First-principles data

Na8GdGa5Ge6O24(BH4)2 [P-4]
functional: PBE0
remark: the magnetic order is undecided
net magnetic moment μ: 0.1 μB/atom

Ag15Cd8ZnGe7BSe32 [P1]
functional: HSEsol
net magnetic moment μ: 0.0 μB/atom

CdSiP<sub>2</sub> [I-42d]
functional: r²SCAN
net magnetic moment μ: 0.0 μB/atom

TiNbAu [P4/nmm]
functional: rev-vdW-DF2
net magnetic moment μ: 0.0 μB/atom

Li7Fe11O20 [C2/m]
functional: r²SCAN+U
remark: the magnetic order is undecided
net magnetic moment μ: 0.4 μB/atom

Al<sub>2</sub>SnS<sub>4</sub> [P4<sub>3</sub>2<sub>1</sub>2]
functional: r²SCAN+rVV10
net magnetic moment μ: 0.0 μB/atom

Mg<sub>2</sub>Si<sub>5</sub>C<sub>5</sub>O<sub>4</sub> [P3m1]
functional: r²SCAN+rVV10
net magnetic moment μ: 0.0 μB/atom

Sr<sub>3</sub>PtHf<sub>2</sub>O<sub>9</sub> [P2<sub>1</sub>/c]
functional: r²SCAN
net magnetic moment μ: 0.0 μB/atom

Pt<sub>4</sub>Ga<sub>3</sub>Ge<sub>4</sub> [R-3m]
functional: r²SCAN
net magnetic moment μ: 0.0 μB/atom

Rb<sub>2</sub>HgCd<sub>2</sub>Te<sub>4</sub> [Ima2]
functional: r²SCAN+rVV10
net magnetic moment μ: 0.0 μB/atom

La<sub>2</sub>NF [R-3m]
functional: r²SCAN
net magnetic moment μ: 0.0 μB/atom

AlVO<sub>4</sub> [P3<sub>1</sub>21]
functional: r²SCAN
net magnetic moment μ: 0.0 μB/atom